[transition-state theory on HSE06-D3(BJ)//r2SCAN+rVV10 with a ωB97M-V cluster correction] (100)-oriented Si₀.₅Ge₀.₅ with a 2×1 surface whose dimer atoms each carry one Cl, etch step (*Si)GeCl3 → *SiCl + GeCl2(g) (GeCl2 leaving; once the site has reacted with 2 HCl), at the Ge that starts bonded to Cl at 2.15, Cl at 2.16, Cl at 2.16 and Si at 2.45 Å, whose 2.16 Å bond breaks, whose 2.45 Å bond breaks, 1.22 nm² cell (remark: r2SCAN+rVV10 missed its lab check on barriers; includes the strain of a crowded layer; one random arrangement of the alloy): base-10 logarithm of the rate constant k (s⁻¹) for crossing the activation barrier at 25 °C = -3.8, base-10 logarithm of the rate constant k (s⁻¹) for crossing the activation barrier at 250 °C = 3.4, base-10 logarithm of the rate constant k (s⁻¹) for crossing the activation barrier at 600 °C = 7.2
[transition-state theory on r2SCAN+rVV10] a-SiO₂ surface, OH coverage 4.1 nm⁻², reaction O-H* + O-ZrCl3* → (O)2ZrCl2* + HCl (later ligand exchange; following O-H* + ZrCl4 → O-ZrCl3* + HCl; the grafted Zr is bonded to one O and one OH of the surface), 1.45 nm² cell (remark: this method missed its lab check on barriers; a higher saddle may lie on the way; one patch of a glass that a learned potential made; the products lie above the transition state; the saddle may be that of another motion): log₁₀ of the first-order rate constant for barrier crossing at 100 °C, in s⁻¹ = 6.9, log₁₀ of the first-order rate constant for barrier crossing at 200 °C, in s⁻¹ = 8.1, log₁₀ of the first-order rate constant for barrier crossing at 300 °C, in s⁻¹ = 8.9, log₁₀ of the first-order rate constant for barrier crossing at 400 °C, in s⁻¹ = 9.5
[transition-state theory on HSE06-D3(BJ)//r2SCAN+rVV10] Si(100)-(2×1), with one H on each dimer atom, etch step (*Si)SiF3 → *SiF + SiF2(g) (SiF2 leaving; once the site has reacted with 2 HF), 1.18 nm² cell (remark: r2SCAN+rVV10 missed its lab check on barriers): log10 of the barrier-crossing rate constant in s⁻¹ at 25 °C = -23.9, log10 of the barrier-crossing rate constant in s⁻¹ at 250 °C = -7.8, log10 of the barrier-crossing rate constant in s⁻¹ at 600 °C = 0.7